Calculated properties

r2SCAN with HSE06's opening run on a-SiO2/largely crystalline HfO2 with a dipole layer of mixed oxide, 75% Tb plus 25% P (remark: a learned potential made the glass; 4f levels left out) finished: computed E_g(slab) = 4.986 eV
r2SCAN with hybrid band edges run on a-Hf0.9Si0.1O2 in contact with 4H-SiC (remark: a learned potential made the glass; this method failed a lab check: barrier for electrons) finished: ΔE_c (Hf0.9Si0.1O2 relative to 4H-SiC) = 1.10 eV